Simulation summary

According to r2SCAN+rVV10, a Ba-on-Mo substitution in 2H-molybdenum disulfide in No. 194 has a Bader charge of the Ba atom (defect charge +1) of 1.25 e and a Bader charge of the Ba atom (defect charge -2) of 1.12 e.

At the ωB97M-V//ωB97X-D3(BJ) level, the gas-phase dissociative electron attachment e⁻ + MoMeF5 → MoF5⁻ + CH3 (remark: not checked against measurements) shows a thermochemical threshold energy at 0 K of -2.37 eV.